Calculated properties

Rb2Cu2TeSe (Amm2) | DFT (PBEsol) | polycrystalline shear wave velocity 1.275 km/s | θ_D^el 130.5 K
Mn3Pd2PtNi6 (C2/m) | SevenNet-0 (machine-learned potential) | polycrystalline shear wave velocity 2.225 km/s | θ_D^el 319.4 K
Mn2WSi (Ama2) | HSE06 hybrid DFT | polycrystalline shear wave velocity 3.458 km/s | θ_D^el 502.2 K
ZnC4H4Se3S (P1) | DFT (PBEsol) | polycrystalline shear wave velocity 1.743 km/s | θ_D^el 221.7 K
Rb2PdCuCl6 (Fm-3m) | DFT (PBEsol) | polycrystalline shear wave velocity 1.767 km/s | θ_D^el 209.7 K
Ta2AgPd3 (Pm) | r2SCAN meta-GGA | polycrystalline shear wave velocity 2.249 km/s | θ_D^el 299.1 K
Ni5AuAg2 (Fmm2) | EAM (force field) | polycrystalline shear wave velocity 1.644 km/s | θ_D^el 231.8 K
Ba5S4Se (C2/m) | DFT (PBEsol) | polycrystalline shear wave velocity 2.347 km/s | θ_D^el 243.8 K
Al7As5Sb2 (R3m) | DFT (PBEsol) | polycrystalline shear wave velocity 3.019 km/s | θ_D^el 344.0 K
ScInN2 (P2/m) | DFT (PBEsol) | polycrystalline shear wave velocity 4.158 km/s | θ_D^el 602.5 K
Cu6SnWSeS7 (R3m) | PET-MAD-S 1.6 (machine-learned potential) | polycrystalline shear wave velocity 2.141 km/s | θ_D^el 262.2 K
Hf2Ti3VIn2C2 (Fmmm) | DFT (PBEsol) | polycrystalline shear wave velocity 3.151 km/s | θ_D^el 418.8 K